At the r2SCAN+rVV10 level, a surface O atom (bonded to 4 La; 2.4 Å below the surface's top heavy atom; one of 5 alike) of hydroxyl-covered hexagonal La2O3(0001) bearing 10.0 OH groups per square nanometer (remark: one of several forms of this termination; the surface is metastable, as it has a lower form) shows a shortest bond length O-La of 2.31 Å and a longest bond length O-La of 2.45 Å.